DFT results

Crystal  Symmetry  Method  Result
AuSbI2Br2  C2  DFT (r2SCAN)  magnetic moment 0.00 μB/atom
SrLaNi3CuP4  Pmm2  DFT (r2SCAN)  density 6.25 g/cm³; energy above competing phases 45 meV/atom; cohesive energy 4.60 eV/atom; states at Fermi level 0.34 per eV per atom
Hf7O10F8  Pc  hybrid DFT (HSE06)  volume 13.1 Å³/atom
ZrNF  R-3m  r²SCAN, of the electrons alone, at long wavelengths  birefringence 0.555; refractive index 2.164
BaSi2As2Te2  Cccm  hybrid DFT (HSE06)  computed least direct gap 1.04 eV
Mg2Zn3SeS4  I-4m2  AMSET (r²SCAN's bands fitted to HSE06's, with spin-orbit coupling)  share of polar phonons in the pure crystal's scattering of holes at 300 K 83 %
SrPb2Bi2  R-3m  r²SCAN+rVV10  formation energy -0.44 eV/atom
Mg3ONBr  R3m  r²SCAN+rVV10 with independent particles and r²SCAN+rVV10's gap  electronic permittivity by independent particles 4.21; spread of the onset of absorption between polarisations 1.19 eV
K2AgP  Cmcm  r²SCAN+rVV10  magnetic moment 0.00 μB/atom
La3Y2C  P6_3/mmc  PBEsol with the coupling to phonons  Sommerfeld coefficient γ 19.10 mJ/(mol K²)
LaMo6Se8  R-3  r²SCAN+rVV10  formation energy -0.89 eV/atom
LaNiAl4Ge2  R-3m  DFT (r2SCAN)  phonon-limited resistivity at 300 K along the best direction 16.84 μΩ cm; ratio of the highest to the lowest resistivity by direction 2.18; phonon-limited resistivity at 77 K by Ziman's formula in r2SCAN 2.14 μΩ cm; rise of the phonon-limited resistivity with temperature at 300 K in r2SCAN 0.396 % per K; Drude lifetime of the electrons at 300 K in r2SCAN 23.6 fs; plasma energy in r2SCAN 3.18 eV